First-principles data

With PBEsol, we obtain for GaAl₃InBP₆ (space group #8) (remark: doubtful: the cell and its end members may not have kept one structure) an enthalpy of mixing ΔH_mix from the Cm end members GaAl₄BP₆ and GaIn₄BP₆ of 18.83 meV/atom.